First-principles data

1. Pd2TlP2 (space group I4/mmm): r2SCAN density 7.62 g/cm³, energy above competing phases 187 meV/atom, cohesive energy 3.63 eV/atom, states at Fermi level 0.38 per eV per atom
2. LaMoO5 (space group P-1): r2SCAN density 5.66 g/cm³, energy above competing phases 103 meV/atom, cohesive energy 5.98 eV/atom
3. La7Cu16TaO32 (space group P2): r2SCAN+U density 6.78 g/cm³, energy above competing phases 38 meV/atom, states at Fermi level 0.12 per eV per atom
4. ThHfN2Te (space group Pmmm): r2SCAN density 9.11 g/cm³, energy above competing phases 58 meV/atom, cohesive energy 6.64 eV/atom
5. Y3Ir3Al (space group Cmcm): r2SCAN density 10.01 g/cm³, energy above competing phases 4 meV/atom, cohesive energy 6.29 eV/atom, states at Fermi level 0.53 per eV per atom
6. Mg12Be12Al3Si22P47 (space group P1): LAK density 2.31 g/cm³, energy above competing phases 101 meV/atom
7. BeInAlSiP4 (space group I-4): r2SCAN density 3.21 g/cm³, energy above competing phases 36 meV/atom, cohesive energy 3.97 eV/atom
8. Co4Pt4Cu (space group C2/m): r2SCAN density 15.07 g/cm³, energy above competing phases 108 meV/atom, cohesive energy 5.10 eV/atom, states at Fermi level 0.67 per eV per atom
9. BaLa3SbTe3 (space group P63mc): r2SCAN+rVV10 density 6.06 g/cm³, energy above competing phases 44 meV/atom, cohesive energy 4.96 eV/atom, states at Fermi level 0.47 per eV per atom
10. RbCu2VSeS3 (space group Ama2): r2SCAN density 3.83 g/cm³, energy above competing phases 5 meV/atom, cohesive energy 4.01 eV/atom
11. Ta3RhGe2C (space group Fd-3m): r2SCAN density 13.37 g/cm³, cohesive energy 6.94 eV/atom, states at Fermi level 0.413 per eV per atom
12. hafnium diphosphide (space group Pnma): r2SCAN density 8.11 g/cm³, energy above competing phases 6 meV/atom, cohesive energy 5.39 eV/atom, states at Fermi level 0.11 per eV per atom [experiment: density = 8.165 g/cm³ (X-ray)]
13. ScHfN2 (space group R-3m): PBEsol density 9.28 g/cm³, energy above competing phases -3 meV/atom, states at Fermi level 0.22 per eV per atom
14. La15TcO16Se4S8 (space group Pmm2): r2SCAN density 5.57 g/cm³, energy above competing phases 67 meV/atom, cohesive energy 6.26 eV/atom
15. LiGaS2 (space group P-4m2): r2SCAN+rVV10 density 3.00 g/cm³, energy above competing phases 18 meV/atom, cohesive energy 3.87 eV/atom [experiment: LiGaS2 (Pna21): density = 2.94 g/cm³ (calculated X-ray density)]
16. burnt lime (space group P63/mmc): r2SCAN density 2.84 g/cm³, energy above competing phases 101 meV/atom, cohesive energy 5.58 eV/atom [experiment: CaO (cubic, Fm-3m): density = 3.4 g/cm³ (293 K), cohesive energy = 5.5 eV per atom (atomization enthalpy at 298 K, thermochemical cycle)]